Simulation summary

interstitial Sb impurity in hydrogenated silicon carbonitride dielectric (amorphous SiCN:H, [H] = 39 at.%), net charge 0, mean of per-cell minimum-energy sites; DFT-r2SCAN (remark: this method missed its lab check; the glass is a bond-switching model); shortest Sb–X distance (X = any atom): 2.19 Å
adsorbed MoNI2 on β-phase Mo2N(001) with a mixed Mo–N termination; rev-vdW-DF2 (remark: some starts fell apart, so it may be short-lived); Bader charge on the adsorbate (net): -1.22 e; work function shift on adsorption at 1 adsorbate per 1.08 nm²: -0.01 eV; highest unscaled harmonic adsorbate frequency ω_max: 729 cm⁻¹
gas-phase dissociative ionization e⁻ + GaCl(OiPr) → Ga(OiPr) + Cl⁺ + 2 e⁻; CCSD(T)//ωB97X-D3(BJ) (remark: not checked against measurements); thermochemical threshold at 0 K: 14.99 eV
two H trapped at one O vacancy in amorphous In–Ga–Zn–O with an In:Ga:Zn cation ratio of 2:1:2, site-averaged; DD-PBE0 (remark: a learned potential made the glass; not checked against measurements); minimum single-hop migration barrier of H among metal sites, q = 0: 0.56 eV
neutral Co atom interacting with a neutral Bi atom in vacuum, lowest-lying state found, measured from the free-atom dissociation limit; scalar-relativistic MP2 (remark: not checked against measurements); interaction energy at a separation of 0.8 Å: 494.5 eV; interaction energy at a separation of 0.9 Å: 306.8 eV
the reaction H2* → 2 H* on Ru(0001) precovered with 1.9 PhEt per nm², 1.59 nm² cell, PhEt: ethylbenzene; optB88-vdW//rev-vdW-DF2 (remark: the same calculation in rev-vdW-DF2 missed its lab check on clean surfaces' barriers; the clean surface's cell may differ in width); difference in gas-referenced transition-state energy between the covered and clean surfaces (covered − clean): 0.15 eV
SiO2/Si(001) (model 2), Si atom (bonded to 1 O at 1.62 Å, 1 H at 1.70 Å and 2 Si at 2.33 to 2.41 Å; bonded to the added H; 1.7 Å into the Si from the interface) at interstitial H (charge +1; 2.5 Å into the Si from the interface) in a stack; DFT-HSE06 (remark: one small model of the interface); q_IAO(Si) in the ground state: 0.78 e
neutral Sr atom interacting with a neutral Hf atom in vacuum, lowest-lying state found, measured from the free-atom dissociation limit; scalar-relativistic LDA (remark: not checked against measurements); interaction energy at a separation of 0.35 Å: 9258.7 eV; interaction energy at a separation of 0.4 Å: 6333.8 eV; interaction energy at a separation of 0.45 Å: 4465.3 eV; interaction energy at a separation of 0.5 Å: 3189.9 eV; interaction energy at a separation of 0.6 Å: 1664.6 eV; interaction energy at a separation of 0.7 Å: 937.2 eV
Pd (space group Fm-3m, No. 225), W solute substituting for Pd at the edge dislocation with Burgers vector 1/2⟨110⟩, 1/2⟨110⟩(111) slip system, dislocation line along ⟨112⟩, one defect every 9.5 Å along the dislocation; DFT-PBEsol; shortest interatomic distance to W at the core: 2.65 Å; Löwdin Q(W), core site: 0.35 e; separation between the most favourable binding site and the centre of the dislocation core: 5.3 Å; excess Voronoi volume of its most stable site in the clean dislocation core: 3.0 %
monoclinic P21/c ZrO2 with 6.25% cation-site Ca doping and 3.12% of O sites vacant for charge compensation, +2% biaxial strain relative to the polar phase's (111) plane, lowest-energy orientation for this phase, one Zr30Ca2O62 SQS cell; r2SCAN+rVV10 (remark: not checked against measurements); smallest pseudocubic lattice constant: 5.015 Å; length of the middle pseudocubic axis: 5.151 Å; longest edge of the pseudocubic cell: 5.339 Å
H-passivated Si(001)-(2×1) with one As atom immediately below the reaction site, reaction H* + H* → H2(g) (recombinative desorption) at the two atoms of one dimer (Si-H and Si-H), surface cell area 2.36 nm²; RPBE//r2SCAN+rVV10 (remark: r2SCAN+rVV10 missed its lab check on barriers; its electronic state is in doubt); reverse activation barrier measured from the adsorbed final state: 1.10 eV
amorphous Si3N4 with surface densities of 4.3 NH2 and 4.3 NH per nm², H2O adsorbed on a full inhibitor layer of trichloro(propyl)silane (bound by Si(nPr)Cl3 + H* → SiC3H7Cl2* + HCl; 2.6 per nm²), 1.16 nm² surface unit cell; ωB97M-V//r2SCAN+rVV10 (remark: r2SCAN+rVV10 missed its lab check on layers' densities and losses; one patch of a glass that a learned potential made; the slab has a lower form); energy of molecular adsorption, with negative values meaning bound: -0.36 eV
neutral Ne atom interacting with a neutral Na atom in vacuum, energies in the center-of-mass system, collision at zero impact parameter, lowest state found; scalar-relativistic CCSD(T) (remark: not checked against measurements); distance of closest approach r_0 at E = 1 eV: 1.761 Å; distance of closest approach r_0 at E = 3 eV: 1.510 Å; distance of closest approach r_0 at E = 10 eV: 1.256 Å; distance of closest approach r_0 at E = 30 eV: 1.032 Å; distance of closest approach r_0 at E = 100 eV: 0.746 Å; distance of closest approach r_0 at E = 300 eV: 0.4976 Å
aqueous cleavage of the Si-O bond of C6H18O3Si3 (SMILES C[Si]1(C)O[Si](C)(C)[O:2][Si:1](C)(C)O1, between its mapped atoms) by acid hydrolysis with H3O⁺, plus 3 explicit H2O, etchant conc. 1 M, proceeding associatively on a path other than the lowest found; r2SCAN-D4/SMD//B3LYP-D4 (remark: this method missed its lab check; probably too high, as the hydronium must stay beside the bond); Gibbs free energy barrier at 25 °C (largest rise from the reactants or any preceding minimum): 99.1 kJ/mol
the aqueous cleavage of the Si-O bond of Si(CH3)(OH)2-OSiH3 (a cluster model of a low-k organosilicate) by HF with HCl, 3 further explicit waters, etchant at 1 mol/L, its parts already together, associative path; PBE0-D3(BJ)/SMD//B3LYP-D4 (remark: this method missed its lab check); G(product complex) − G(separated reactants) at 25 °C: 0.8 kJ/mol
Al,Y-codoped polar orthorhombic (Pca2_1) Hf0.5Zr0.5O2 with Al on 6.25% and Y on 6.25% of the cation sites and compensating vacancies on 3.12% of the O sites, 0 GPa, Hf14Zr14Al2Y2O62 quasirandom supercell, single configuration; DFT-r2SCAN; average low-frequency dielectric constant at constant strain: 26.6; static dielectric tensor component ε_11 at fixed strain, with 1 along the long axis a: 20.8; clamped static relative permittivity along b: 26.9; static dielectric constant along the polar c axis at fixed strain: 32.1
strontium-doped ZrO2 in the polar Pca2_1 phase, Sr on 6.25% of cation sites with compensating V_O on 3.12% of O sites, (111)-oriented film, ε = -2% (biaxial), one Zr30Sr2O62 special quasirandom structure, monodomain, x1 along the long cell axis, x3 along P referenced to fluorite; r2SCAN+rVV10 (remark: not checked against measurements); piezoelectric tensor element e31: -0.38 C m⁻²; piezoelectric tensor element e32: -2.32 C m⁻²; piezoelectric tensor element e15: 0.02 C m⁻²; piezoelectric tensor element e24: 0.66 C m⁻²
gaseous InHFCl, name: chlorofluorohydridoindium; ωB97M-V//ωB97X-D3(BJ); Cl 3p character of the orbital vacated on vertical ionization: 86 %; H 1s character of the orbital vacated on vertical ionization: 7 %; F 2p character of the orbital vacated on vertical ionization: 4 %; root-mean-square (RMS) radius of the orbital from which the electron is removed in vertical ionization: 1.6 Å
gaseous SbCl2(SMe)⁻, doublet, anion of: dichloro(methanethiolato)antimony; ωB97X-D3(BJ); ZPVE: 1.115 eV; minimum harmonic frequency ω_min: 34 cm⁻¹; highest normal-mode frequency (harmonic): 3181 cm⁻¹
bare W(110) surface, (cyclopentadienyl)tris(dimethylamido)hafnium adsorbed on a full inhibitor layer of benzaldehyde (bound by benzaldehyde → C7H5O* + ½ H2; 2.0 per nm²), 1.48 nm² supercell, gas pressure 10 Pa; transition-state theory on rev-vdW-DF2//r2SCAN+rVV10 (remark: not checked against measurements; with estimated vibrations); base-10 logarithm of the equilibrium fractional coverage of the intact adsorbate at 250 °C, without reactions: -8.4
Pb interstitial in a-SiO2, total charge +1, E_F halfway between the band edges, sample mean over cells with the metal at each cell's lowest-energy site; DD-PBE0 on r2SCAN geometries (remark: not checked against measurements; a learned potential made the glass); solution energy referenced to the isolated Pb atom: -1.50 eV
C at the Σ11 (113)[1-10] symmetric tilt grain boundary in fcc Ir, interstitially segregated, 8.16 solute atoms per square nanometre; LAK + Landauer transport (remark: the same calculation in r2SCAN missed its lab check on pure metals' clean boundaries); change in specific resistance relative to the clean grain boundary: 0.392 fΩ m²; Sharvin-corrected specific resistance: 0.693 fΩ m²; average probability of electron reflection: 58.2 %; area-normalized Landauer conductance: 0.8399 ×10¹⁵ S/m²
SiH3CH3* → CH3* + SiH3* on Si-terminated TaSi2(10-12); optB88-vdW//rev-vdW-DF2 (remark: the same calculation in rev-vdW-DF2 missed its lab check; only an estimate, as no saddle converged; a reactant or product has no intact minimum; further bonds break past the saddle); transition-state level on the energy profile, with the gas-phase reactant as zero: 0.51 eV
Mg in place of one W atom 1.2 Å below the Si-terminated tetragonal WSi2(112) surface, Mg relaxes off the site; BEEF-vdW on rescaled rev-vdW-DF2 geometries (remark: the same calculation in rev-vdW-DF2 missed its lab check on pure metals); substitutional energy of Mg at the W site (μ_Mg and μ_W from the pure solids): 1.86 eV; energy of the impurity at this site relative to the same kind of site 5.1 Å deep (negative means more stable here): -0.49 eV
Y-substituted AlN in the rocksalt structure (Y cation-site fraction 25%), 0 GPa, Al36Y12N48 quasirandom supercell, single configuration; DFT-PBEsol (remark: the same calculation in HSE06 missed its lab check); theoretical band gap E_g (counting any defect levels): 1.94 eV
MoBr4* + H* -> MoBr3* + HBr* step on the Si-terminated tetragonal MoSi2(112) slab; rev-vdW-DF2 (remark: this method puts whole depositions too far uphill); ΔE_r (each adsorbed species calculated separately): -0.25 eV
polar orthorhombic (Pca21) HfO2 with Sn on 18.8% of the cation sites, stress-free, one quasi-random Hf26Sn6O64 cell, uniform polarization reversal through the tetragonal structure; DFT-r2SCAN (remark: not checked against measurements; the tetragonal structure is distorted); ΔE_sw (switching barrier): 66.3 meV per formula unit; E_reversed − E_initial (dopants fixed in place): 1.3 meV per formula unit; spontaneous polarisation along c, taken as half the switched charge: 42.6 μC cm⁻²
Mn at the Σ5 (210)[001] symmetric tilt grain boundary in fcc Rh, on Rh sites, solute coverage 3.1 atoms/nm²; DFT-PBEsol; Mn solute magnetic moment: 3.65 μB
baddeleyite (ZrO2), C atom occupying an O lattice site, charge +3, spin 1/2, on the O site with 3 Zr at a mean 2.09 Å, about C1 symmetry, nucleus: O with 4 Zr at 2.11 to 2.32 Å, 4.22 Å from the atom with the most spin; r2SCAN on HSE06 geometries (remark: in a test radical the isotropic part was over 25% off the all-electron value); isotropic hyperfine parameter a for ¹⁷O: -7.60 MHz; anisotropic part b of the ¹⁷O hyperfine interaction (A∥ = a_iso + 2b): -2.28 MHz
LuCoC2 (space group Amm2), r2SCAN structure, axes a < b < c; DFT-HSE06; specific Sharvin conductance, (111) plane: 0.263 ×10¹⁵ S/m²
ordered Hf0.5Zr0.5O2 (space group Pc, No. 7), La atom occupying a Zr lattice site, polar orthorhombic phase, Hf and Zr in alternate (001) planes, charge +1, spin 1, about C1 symmetry, nucleus: Hf with 7 O at 2.02 to 2.31 Å, 5.14 Å from the atom with the most spin; DFT-HSE06 (remark: a lower, rearranged state exists; the defect's images may have set the spin's place; the isotropic part lacks core polarization); ¹⁷⁷Hf principal hyperfine coupling constant (smallest in magnitude): -12.0 MHz; intermediate-magnitude principal value of the ¹⁷⁷Hf hyperfine tensor: -12.8 MHz; largest-magnitude principal value of the ¹⁷⁷Hf hyperfine tensor: -14.0 MHz
gaseous IrCp(C2H4)(CO); PBE0-D3(BJ); molecular dipole: 3.00 D; HOMO energy, E_HOMO: -5.97 eV; theoretical HOMO–LUMO gap: 5.65 eV; ZPVE: 389.1 kJ/mol; molar entropy under standard conditions of pressure, 298 K: 415 J/(mol K); strongest IR band position (harmonic): 2078 cm⁻¹